Computed values

- BeZnSeTe in P3m1: DFT-PBEsol C13 30.81 GPa, C33 137.2 GPa, C44 27.47 GPa, Poisson's ratio from the Hill-averaged bulk and shear moduli 0.271, longitudinal sound velocity vl (polycrystalline) 4.528 km/s, transverse elastic wave velocity in the polycrystal 2.538 km/s
- AlPtNiZn in I-4m2: DFT-PBEsol C13 169.4 GPa, C33 239.0 GPa, C44 95.34 GPa, free-carrier plasma energy averaged over all directions 6.708 eV, free-carrier plasma energy in the ab plane 5.506 eV, Drude plasma energy ħω_p along the c axis 8.623 eV
- Sc2InAlN4 in P3m1: DFT-PBEsol C13 123.3 GPa, C33 177.6 GPa, C44 58.22 GPa, Poisson's ratio from the Hill-averaged bulk and shear moduli 0.345, longitudinal sound velocity vl (polycrystalline) 7.108 km/s, transverse elastic wave velocity in the polycrystal 3.461 km/s
- Cu2CdSiSe4 in I-42m: DFT (LDA) C13 62.82 GPa, C33 93.49 GPa, C44 37.94 GPa, Poisson's ratio from the Hill-averaged bulk and shear moduli 0.335, longitudinal sound velocity vl (polycrystalline) 4.465 km/s, transverse elastic wave velocity in the polycrystal 2.222 km/s
- copper thiophosphate in I-42m: DFT-PBEsol C13 80.14 GPa, C33 123.5 GPa, C44 51.49 GPa, Poisson's ratio from the Hill-averaged bulk and shear moduli 0.326, longitudinal sound velocity vl (polycrystalline) 5.778 km/s, transverse elastic wave velocity in the polycrystal 2.939 km/s
- Zr2GaC in R3m: DFT-PBEsol C13 68.18 GPa, C33 236.3 GPa, C44 77.21 GPa, free-carrier plasma energy averaged over all directions 3.911 eV, free-carrier plasma energy in the ab plane 4.581 eV, Drude plasma energy ħω_p along the c axis 1.978 eV
- YNi2Ge in R-3m: DFT-PBEsol C13 69.87 GPa, C33 130.4 GPa, C44 27.23 GPa, free-carrier plasma energy averaged over all directions 5.640 eV, free-carrier plasma energy in the ab plane 6.168 eV, Drude plasma energy ħω_p along the c axis 4.398 eV
- BaPd2 in P6/mmm: DFT-HSE06 C13 29.45 GPa, C33 65.63 GPa, C44 14.53 GPa, Poisson's ratio from the Hill-averaged bulk and shear moduli 0.355, longitudinal sound velocity vl (polycrystalline) 3.213 km/s, transverse elastic wave velocity in the polycrystal 1.525 km/s
- Ti2SiGeO8 in I-4m2: DFT-PBEsol C13 172.2 GPa, C33 408.4 GPa, C44 93.54 GPa, Poisson's ratio from the Hill-averaged bulk and shear moduli 0.325, longitudinal sound velocity vl (polycrystalline) 8.836 km/s, transverse elastic wave velocity in the polycrystal 4.496 km/s
- TiCu3 in P4/mmm: BEEF-vdW C13 109.9 GPa, C33 143.8 GPa, C44 78.51 GPa, Poisson's ratio from the Hill-averaged bulk and shear moduli 0.363, longitudinal sound velocity vl (polycrystalline) 4.683 km/s, transverse elastic wave velocity in the polycrystal 2.172 km/s
- Ga4PAs2Sb in P-42m: DFT-r2SCAN C13 48.64 GPa, C33 111.8 GPa, C44 57.24 GPa, Poisson's ratio from the Hill-averaged bulk and shear moduli 0.233, Vickers hardness HV from an empirical formula 6.887 GPa, longitudinal sound velocity vl (polycrystalline) 5.056 km/s
- ordered Ga0.2Al0.8Sb in I-4m2: DFT-PBEsol C13 39.98 GPa, C33 79.44 GPa, C44 37.04 GPa, Poisson's ratio from the Hill-averaged bulk and shear moduli 0.268, Vickers hardness HV from an empirical formula 4.423 GPa, longitudinal sound velocity vl (polycrystalline) 4.549 km/s
- RbKZn2Sb2 in P-3m1: DFT-PBEsol C13 7.90 GPa, C33 31.59 GPa, C44 12.05 GPa, Poisson's ratio from the Hill-averaged bulk and shear moduli 0.218, longitudinal sound velocity vl (polycrystalline) 3.494 km/s, transverse elastic wave velocity in the polycrystal 2.099 km/s
- CsInO2 in R3m: DFT-PBEsol C13 36.66 GPa, C33 177.5 GPa, C44 17.17 GPa, Poisson's ratio from the Hill-averaged bulk and shear moduli 0.325, longitudinal sound velocity vl (polycrystalline) 4.481 km/s, transverse elastic wave velocity in the polycrystal 2.284 km/s
- AgCuSc2S4 in I-42m: DFT-r2SCAN C13 59.75 GPa, C33 71.08 GPa, C44 15.42 GPa, Poisson's ratio from the Hill-averaged bulk and shear moduli 0.410, longitudinal sound velocity vl (polycrystalline) 4.854 km/s, transverse elastic wave velocity in the polycrystal 1.899 km/s
- ordered Hg0.4Zn0.6S in R3m: DFT-PBEsol C13 48.65 GPa, C33 132.0 GPa, C44 21.18 GPa, Poisson's ratio from the Hill-averaged bulk and shear moduli 0.342, longitudinal sound velocity vl (polycrystalline) 4.152 km/s, transverse elastic wave velocity in the polycrystal 2.033 km/s
- PtCuAl2 in I-4m2: DFT-PBEsol C13 114.7 GPa, C33 266.4 GPa, C44 69.61 GPa, free-carrier plasma energy averaged over all directions 5.985 eV, free-carrier plasma energy in the ab plane 6.601 eV, Drude plasma energy ħω_p along the c axis 4.506 eV
- Rh2PtIn in P4/mmm: DFT-PBEsol C13 199.8 GPa, C33 278.4 GPa, C44 127.7 GPa, free-carrier plasma energy averaged over all directions 5.585 eV, free-carrier plasma energy in the ab plane 5.439 eV, Drude plasma energy ħω_p along the c axis 5.865 eV
- Lu6CoO12 in R-3: DFT-PBEsol C13 105.1 GPa, C33 274.4 GPa, C44 65.26 GPa, largest on-site spin moment 1.408 Bohr magnetons, Poisson's ratio from the Hill-averaged bulk and shear moduli 0.327, longitudinal sound velocity vl (polycrystalline) 5.205 km/s
- CuNbAl2 in P4/mmm: DFT-PBEsol C13 95.57 GPa, C33 248.6 GPa, C44 101.2 GPa, Poisson's ratio from the Hill-averaged bulk and shear moduli 0.241, longitudinal sound velocity vl (polycrystalline) 6.714 km/s, transverse elastic wave velocity in the polycrystal 3.921 km/s
- BaCa2Al in P4/mmm: DFT-PBEsol C13 12.39 GPa, C33 33.74 GPa, C44 13.26 GPa, free-carrier plasma energy averaged over all directions 3.560 eV, free-carrier plasma energy in the ab plane 3.792 eV, Drude plasma energy ħω_p along the c axis 3.042 eV
- BeAl2SiP4 in I-42m: DFT-PBEsol C13 65.60 GPa, C33 150.6 GPa, C44 68.89 GPa, Poisson's ratio from the Hill-averaged bulk and shear moduli 0.249, longitudinal sound velocity vl (polycrystalline) 8.238 km/s, transverse elastic wave velocity in the polycrystal 4.760 km/s
- Sc2SbS in R-3m: DFT-PBEsol C13 68.88 GPa, C33 143.2 GPa, C44 72.78 GPa, free-carrier plasma energy averaged over all directions 3.867 eV, free-carrier plasma energy in the ab plane 4.351 eV, Drude plasma energy ħω_p along the c axis 2.645 eV
- NaAlSe2 in R-3m: PBEsol+D3 C13 24.87 GPa, C33 89.98 GPa, C44 32.51 GPa, Poisson's ratio from the Hill-averaged bulk and shear moduli 0.218, longitudinal sound velocity vl (polycrystalline) 4.953 km/s, transverse elastic wave velocity in the polycrystal 2.973 km/s